| crystal | case | functional | remark | result |
|---|---|---|---|---|
| β-Si3N4(0001) with respective NH2 and NH surface densities of 6.0 and 6.0 nm⁻² | reaction N-H* + N-Al(NH2)2* → (N)2Al(NH2)* + NH3 (condensation; following N-H* + AlMe3 → N-AlMe2* + CH4 and then N-AlMe2* + NH3 → N-AlMe(NH2)* + CH4 and then N-AlMe(NH2)* + NH3 → N-Al(NH2)2* + CH4; the grafted Al is bonded to one N and two NH2 of the surface), 1.50 nm² cell | r²SCAN+rVV10 | - | zero-point correction to the activation barrier -0.09 eV; zero-point correction to the reaction energy to the separated products -0.12 eV |
| (110)-oriented germanium in which every top surface atom carries one H atom | etch step (*Ge)(*GeH)GeBr2 + HBr(g) → (*Ge)GeBr3 + *GeH2 (HBr breaking the Ge-Ge chain bond; once the site has reacted with 1 HBr), 1.36 nm² cell | r²SCAN+rVV10 | other bonds change too | zero-point contribution to the activation barrier measured from the adsorbed reactant -0.08 eV; ZPE correction to the transition-state energy relative to the separated reactants -0.04 eV; ZPE correction to the reaction energy (separated reactants → product) 0.04 eV |
| (101) surface of α-cristobalite SiO2 with 4.9 Q³ silanols per nm² | reaction O-W(NtBu)2(NMe2)* + NH2 → O-W(NtBu)2(NMeCH2)* + NH3 (hydrogen abstraction by a radical; following O-H* + W(NtBu)2(NMe2)2 → O-W(NtBu)2(NMe2)* + HNMe2; the grafted W is bonded to one O of the surface), 1.63 nm² cell | r²SCAN+rVV10 | - | zero-point vibrational energy (ZPVE) correction to the barrier from the adsorbed state -0.06 eV; zero-point energy correction to the transition-state energy relative to the separated reactants -0.02 eV; zero-point energy correction to the reaction energy (separated reactants to separated products) 0.05 eV |